Calculated properties

- C24H16F4N2O4 (space group P-1): r2SCAN+rVV10 formation energy from the elements -0.32 eV atom⁻¹
- Mn4ZnSnC2 (space group P-6m2): r2SCAN formation energy from the elements 0.01 eV atom⁻¹
- triclinic LiMnV(PO4)2F2 (space group P1, no. 1): r2SCAN+U formation energy from the elements -2.57 eV atom⁻¹
- cubic Cs3Cu20Te13 (space group Fm-3, no. 202): r2SCAN formation energy from the elements -0.25 eV atom⁻¹
- Mg3Pd2CuIn3 (space group P-62m): r2SCAN formation energy from the elements -0.39 eV atom⁻¹
- KAmSe4 (space group P4/nbm): r2SCAN+rVV10 formation energy from the elements -1.21 eV atom⁻¹
- BaSrMgSbAs (space group Cmc21): r2SCAN+rVV10 formation energy from the elements -1.15 eV atom⁻¹
- orthorhombic Sc2CuSi (space group Amm2, no. 38): r2SCAN formation energy from the elements -0.58 eV atom⁻¹
- SrMgAu2Sn (space group I-4m2): r2SCAN formation energy from the elements -0.66 eV atom⁻¹
- tetragonal Y5Au4Zn (space group P4/mmm, no. 123): r2SCAN formation energy from the elements -0.81 eV atom⁻¹
- monoclinic Sr3Cu2As4 (space group C2/m, no. 12): r2SCAN formation energy from the elements -0.89 eV atom⁻¹
- knebelite (MnFeSiO4): r2SCAN+U formation energy from the elements -2.37 eV atom⁻¹
- tetragonal Ti9S2 (space group I41/amd, no. 141): r2SCAN formation energy from the elements -0.65 eV atom⁻¹
- tetragonal TiTa5Pt2 (space group P-4m2, no. 115): r2SCAN formation energy from the elements -0.53 eV atom⁻¹
- tetragonal BiSbOSe2 (space group P4/nmm, no. 129): r2SCAN+rVV10 formation energy from the elements -0.69 eV atom⁻¹
- monoclinic MgZn2TeO6 (space group C2/c, no. 15): r2SCAN formation energy from the elements -1.68 eV atom⁻¹
- Sc3PdGa3 (space group C2/m): r2SCAN formation energy from the elements -0.76 eV atom⁻¹
- monoclinic AgW3O9F (space group Cc, no. 9): r2SCAN formation energy from the elements -2.15 eV atom⁻¹
- orthorhombic Ce2Rh3Si5 (space group Ibam, no. 72): r2SCAN formation energy from the elements -1.01 eV atom⁻¹
- tetragonal Co2RuGaC (space group P4/mmm, no. 123): r2SCAN formation energy from the elements 0.00 eV atom⁻¹
- orthorhombic SrGa2Al4 (space group Cmmm, no. 65): r2SCAN formation energy from the elements -0.24 eV atom⁻¹
- orthorhombic Y6MgNi2 (space group Immm, no. 71): r2SCAN formation energy from the elements -0.19 eV atom⁻¹
- orthorhombic V2CuZn (space group Pmma, no. 51): r2SCAN formation energy from the elements -0.05 eV atom⁻¹
- tetragonal TiTa2Mo3 (space group P4/mmm, no. 123): r2SCAN formation energy from the elements -0.12 eV atom⁻¹